Q: What does r²SCAN+U give for Na2MnRuO6 [P21/c]?
A: The volume is 10 Å³ per atom.

Q: What does r²SCAN give for rhombohedral Sc₆UO₁₂ [R3̄]?
A: The volume is 12 Å³ per atom.